r²SCAN+rVV10 predicts that KAuPo (P6<sub>3</sub>/mmc) has a calculated VBM–CBM gap of 0.0 eV.
r²SCAN+D4 predicts that TeS (P3<sub>2</sub>21) has a calculated VBM–CBM gap of 0.8 eV.
PBEsol predicts that TiAuAl (F-43m) has a calculated VBM–CBM gap of 0.7 eV.
HSE06 predicts that Zr<sub>2</sub>Ni<sub>2</sub>GaSb (P-4m2) has a calculated VBM–CBM gap of 0.1 eV.